{"formula": "CoRuAlSi", "sg": "P4mm, #99", "xc": "r2SCAN", "ρ_calc [g/cm3]": 7.53, "energy above the convex hull of competing phases [meV/atom]": 15, "cohesive energy [eV/atom]": 5.45, "DOS at the Fermi level [per eV per atom]": 0.19}
{"formula": "TaO2I", "sg": "Cmcm, #63", "xc": "r2SCAN", "bulk modulus B [GPa]": 50}
{"formula": "InSe2", "sg": "C2/m, #12", "xc": "r2SCAN+rVV10", "ρ_calc [g/cm3]": 5.77, "energy above the convex hull of competing phases [meV/atom]": 50, "cohesive energy [eV/atom]": 3.18}
{"formula": "inverse spinel CuGa2O4", "sg": "Imma", "xc": "HSE06 (on a learned potential's structures, which DFT didn't relax again where its forces were small, with any size correction from that potential's own relaxations, and in HSE06's lattice)", "remark": "here with no correction for the supercell's size", "HSE06 migration energy for vacancy-mediated O diffusion along the most favorable pathway [eV]": 0.75}